DFT results

We ran DFT (PBEsol) on EuHgPb (space group P6$_{3}$mc, No. 186) (remark: doubtful: the average over energy may be far from the value at the Fermi level itself, and can even change the other way) and found that its density of states within about 0.2 eV of the Fermi energy is 0.872 states/eV per atom and its spin polarisation near the Fermi level is 84.54 %.
We ran MS-B86bl on Ta$_{2}$Ni$_{2}$GeSi (010) (space group Pmc2$_{1}$, No. 26) (21.2 Å film) (remark: doubtful: it includes the strain energy of another functional's geometry) and found that its surface energy is 2.5 J/m^2.
We ran r2SCAN meta-GGA on SnGe$_{5}$ (010) (space group P2$_{1}$/m, No. 11) (6.2 Å film, hydrogen-capped) and found that its VBM depth below vacuum is 4.7 eV.
When La substituting for Ba in BaYBSe4 (space group P21/m) (1 in 8) is calculated with r2SCAN meta-GGA, the ΔE$_{sub}$ is 1.4 eV.